We ran DFT-PBEsol on iron replacing vanadium (Fe_V) in karelianite (vanadium sesquioxide) (1 in 16) (remark: doubtful) and found that its substitution energy E_sub is 2.4 eV.
We ran DFT-PBEsol on the (11-20) surface of K4HgP2 in R-3m (8.4 Å film) and found that its CBM depth below vacuum is 2.4 eV.
When a neutral carbon-site vacancy (V_C) (site 1 of 8) in TiSi7C8 in Cm (32-atom cell, from the pure elements) is calculated with r²SCAN+D3(BJ), the defect formation energy is 4.7 eV.
We ran r²SCAN+D3(BJ)+SOC on a V5Sb4(110) slab in I4/m (20.7 Å film) and found that its electronic density of states near the Fermi level (within about 0.2 eV) is 0.672 states/eV per atom.
We ran MS1 on a neutral barium-site vacancy (V_Ba) in BaPtAl6 in P4/mmm (32-atom cell) and found that its electronic density of states near the Fermi level (within about 0.4 eV) is 0.322 states/eV per atom.
We ran B3LYP on TaVO5 in P4/nmm and found that its theoretical largest gap near EF is 3.458 eV and its theoretical energy gap between occupied and unoccupied states is 3.458 eV.
When SrPtGa3 in Cmcm is calculated with DFT-PBEsol, the Debye temperature derived from elastic moduli is 267.4 K.
We ran SevenNet-l3i5 (machine-learned potential) on Co2Sn3 in P63/mmc and found that its C44 is 38.89 GPa, its νH is 0.364, its vL (polycrystal) is 4.190 km/s, its transverse acoustic velocity vT in polycrystalline form is 1.935 km/s and its Debye temperature derived from elastic moduli is 243.1 K.
When As substituting for Se in YAgSSe in P21 (1 in 8) is calculated with DFT-PBEsol (remark: doubtful: the moment doesn't fit the electron count, so bands are partly filled on this k-mesh), the theoretical largest gap near EF is 0.793 eV and the theoretical energy gap between occupied and unoccupied states is 0.000 eV.
We ran DFT-r2SCAN on La3Mn2Sb3O14 in R-3m and found that its ΔEf is -2.6 eV per atom.
We ran SG4 on germanium replacing titanium (Ge_Ti) in Heusler TiCu2Al (1 in 8) and found that its electronic density of states near the Fermi level (within about 0.4 eV) is 0.384 states/eV per atom.
We ran LAK on VMoCu10 in C2/m and found that its net magnetic moment μ is 0.4 μ_B/atom.
We ran DFT (LDA) on Mg2SeIBr in C2/m (remark: doubtful) and found that its conduction-band effective mass is 0.38 m0.
When HfZrS4 in Cm is calculated with optPBE-vdW (remark: doubtful: it includes the strain energy of another functional's geometry), the ΔEf is -1.7 eV per atom.
We ran GAM on a (001) slab of MgIn8 (about 10 Å thick) and found that its work function is 3.8 eV.
We ran DFT-r2SCAN on a NiAgSe3(010) slab in C2/m (17.3 Å film) and found that its theoretical energy band gap is 0.0 eV.
When arsenic replacing sulfur (As_S) in uranium oxysulfide (UOS) in P4/nmm (1 in 8) is calculated with DFT-r2SCAN (remark: doubtful), the electronic density of states near the Fermi level (within about 0.4 eV) is 0.677 states/eV per atom and the near-EF spin polarization is 95.90 %.
We ran DFT-r2SCAN on an Ag8Cu(0001) slab in R-3 (13.8 Å film) and found that its work function is 4.4 eV.
We ran PET-OMAD-S (machine-learned potential) on As substituting for Si (site 6 of 8) in Mo2Co2Ni3Si8 in R3m (1 in 24) and found that its substitution energy E_sub is 0.4 eV.
When gold replacing palladium (Au_Pd) (14-fold site) in Mg2Pd5P2 in P4/mmm (1 in 20) is calculated with r²SCAN+SOC, the electronic density of states near the Fermi level (within about 0.4 eV) is 0.217 states/eV per atom.
When a Sc3Ir2Ga4(110) slab in C2/m (7.8 Å film) is calculated with DFT-HSE06, the work function is 4.3 eV.
We ran DFT-PBEsol on AlPTe2Se2 in P1 and found that its cell volume per atom is 28 Å³ per atom.
We ran DFT-HSE06 on TiV3Mo4Pd4 in I4mm and found that its electronic density of states near the Fermi level (within about 0.4 eV) is 0.490 states/eV per atom and its ΔE_mix vs. P4/nmm VMoPd and P4/nmm TiMoPd is -10.38 meV atom⁻¹.
We ran DFT-r2SCAN on a Hf4NbC5(100) slab in I4/m (14.5 Å film) and found that its mean nearest-neighbour (NN) spacing is 2.215 Å, its film thickness (nucleus to nucleus) is 13.84 Å and its closest atom–atom distance is 2.064 Å.